Simulation summary

Compound	Space group	Case	Functional	Density of states N(E) averaged over approximately EF ± 0.2 eV [states/eV per atom]
Ti4V5	I4/mmm, No. 139	-	PBEsol	1.859
W2CoAl3	R-3m, No. 166	under biaxial strain of -1.5% in the (0001) plane	LDA	0.305